Computed values

rhombohedral CrAuS₂ [R3̄m, no. 166]; LDA; net spin moment 0.8 μ_B/atom
rhombohedral Zr₃CN [R3̄, no. 148], neutral carbon self-interstitial (Cᵢ), 30-atom cell; r²SCAN; density of electronic states g(E) within roughly 0.4 eV on either side of the Fermi level 0.487 states/eV per atom
CGeSi14 [P-4m2]; GGA-PBEsol; lattice constant a 7.516 angstrom; cell parameter along the c axis 5.285 angstrom
trigonal Co₂Ru [P3̄m1, no. 164]; GGA-PBEsol (remark: not the ground state); formation energy from the elements 0.2 eV/atom
monoclinic MoW₂GeSi₅ [Cm, no. 8], neutral silicon-site vacancy (V_Si) (next to 1 Ge, 1 Mo, 4 Si and 4 W), 27-atom cell; GGA-PBEsol; density of electronic states g(E) within roughly 0.4 eV on either side of the Fermi level 0.363 states/eV per atom
tetragonal Cd₂TeSe [P4̄m2, no. 115], indium-on-cadmium substitution (In_Cd), 1 in 16; PBE+D4 (remark: doubtful: it includes the strain energy of another functional's geometry); substitutional energy 0.6 eV
γ-Nb₄N₃; GGA-PBEsol; density of electronic states g(E) within roughly 0.2 eV on either side of the Fermi level 0.404 states/eV per atom
MoSTe, phosphorus-on-sulfur substitution (P_S) in a sheet, 8.33% P; HSE (remark: doubtful); CBM depth below vacuum 4.1 eV
triclinic scandium tantalate [P1̄, no. 2]; revTPSS (remark: doubtful: it includes the strain energy of another functional's geometry); formation energy from the elements -3.2 eV/atom
trigonal Mo₂W₂S₅Se₃ [P3m1, no. 156]; r2SCAN+rVV10; lattice constant a 3.219 angstrom; cell parameter along the c axis 25.44 angstrom
triclinic AlGa₂Li₃S₃O₃ [P1, no. 1]; PBE+D3(BJ) (remark: doubtful: it includes the strain energy of another functional's geometry); formation energy from the elements -1.6 eV/atom
vacancy-ordered double perovskite cesium hexachlorotungstate(IV); GGA-PBEsol (remark: doubtful: it includes the strain energy of another functional's geometry); formation energy from the elements -1.4 eV/atom [experiment: formation enthalpy = -1446 kJ/mol (298 K, combustion calorimetry)]
monoclinic InAlGa₂O₆ [Cm, no. 8]; AM05; formation energy from the elements -2.0 eV/atom
CdHgTe2 [P3m1], Zn substituting for Hg, 1 in 9; PET-OMAD-S+D3(BJ) (machine-learned potential); substitutional energy -0.5 eV
Hf3Ti3Cr2N8 [Immm]; SCAN; density of electronic states g(E) within roughly 0.4 eV on either side of the Fermi level 0.359 states/eV per atom; spin polarisation near the Fermi level 0.22 %; maximum atom-resolved spin moment 2.668 μB
LuYPCl [R3m], (11-20) surface, 5.9 Å film; PET-OMAD-S (machine-learned potential); surface energy per unit area 1.0 J/m²
orthorhombic Pd₃RbKTe₄ [Fdd2, no. 43]; GGA-PBE; formation energy from the elements -0.6 eV/atom
Fe2CoPt2MnNi2 [C2/m]; MACE-MPA-0 (machine-learned potential); formation energy from the elements -0.1 eV/atom
tetragonal NbVO₄ [P4̄2₁m, no. 113], (100) slab, 7.0 Å film; SevenNet-l3i5 (machine-learned potential); surface energy per unit area 0.9 J/m²
PbCl2 [Fm-3m], neutral Pb vacancy, 24-atom cell; GGA-PBEsol (remark: doubtful: the moment doesn't fit the electron count, so bands are partly filled on this k-mesh); total spin moment per cell 1.579 μB; maximum atom-resolved spin moment 0.118 μB
monoclinic SnHfS₂Se₂ [Pm, no. 6], 2D sheet, 1 layer; optB88-vdW (remark: doubtful); E_vac − EF 6.3 eV
gallium(II) sulfide, 2D sheet; PBE+D3; IP 6.2 eV
N-melilite (Y₂Si₃N₄O₃), (100) slab, 3.8 Å film; GGA-PBE; CBM depth below vacuum 2.5 eV
cubic SnAgLi₂ [Fm3̄m, no. 225], neutral lithium-on-tin antisite (Li_Sn), 32-atom cell, from the pure elements; LAK (remark: doubtful: it includes the strain energy of another functional's geometry); defect formation enthalpy ΔHf 0.3 eV
rhombohedral Cd₅S₄Se [R3m, no. 160], (112̄0) slab, 4.2 Å film; GGA-PBEsol; IP 5.9 eV
graphite (C) [P63/mmc], neutral C vacancy (site 2 of 2), 36-atom cell, from the pure elements; vdW-DF-cx (remark: doubtful: it includes the strain energy of another functional's geometry); defect formation enthalpy ΔHf 7.9 eV
spinel nickel cobalt sulfide; PET-OMat-S (machine-learned potential); volume 15 A^3/atom
tetragonal Th₂N₂Se [I4/mmm, no. 139], neutral nitrogen-site vacancy (V_N), 25-atom cell, from the pure elements; MACE-MPA-0+D3(BJ) (machine-learned potential); defect formation enthalpy ΔHf 3.5 eV
monoclinic Pb₆S₅Se [P2/m, no. 10], neutral sulfur-site vacancy (V_S) (site 3 of 3), 24-atom cell, from the pure elements; r²SCAN; defect formation enthalpy ΔHf 2.5 eV
cadmium selenide, (101̄0)-oriented slab, about 15 Å thick; GGA-PBEsol; lattice constant a 4.308 angstrom; b 7.031 angstrom; avg. NN distance rNN 2.602 angstrom; vertical distance between the top and bottom atoms 12.95 angstrom
monoclinic PtSn₂S₃Se₃ [Cm, no. 8], 2D sheet, 2 layers; r2SCAN+rVV10; energy of cleavage 0.3 J/m²
tetragonal bismuth niobate [I4₁/amd, no. 141]; LAK; harmonic mean of the directional hole effective masses 0.708 m_e